DFT results

When Ga2TeSe (P-3m1) is calculated with optB86b-vdW (remark: doubtful), the electron effective mass is 0.07 mₑ. When MgNiF₄ (Cmmm, no. 65) is calculated with DFT-PBEsol, the electron effective mass is 2.12 mₑ. When a sheet of PbSe is calculated with DFT-r2SCAN, the electron effective mass is 0.14 mₑ. We ran PBEsol+D3 on an ultrathin sheet of LiO₄I (I4₁/a, no. 88) (5 layers thick) and found that its electron effective mass is 0.57 mₑ. We ran DFT-PBE on Li₃NbTeS₃ (R3m, no. 160) and found that its electron effective mass is 1.72 mₑ. When InAl₂GaO₆ (R3, no. 146) is calculated with DFT-r2SCAN, the electron effective mass is 0.32 mₑ. When Zn2GeSiN4 (Pc) is calculated with PBEsol+D3, the electron effective mass is 0.24 mₑ. When TiGe₂O₆ (C2, no. 5) is calculated with PBE+U, the electron effective mass is 1.19 mₑ.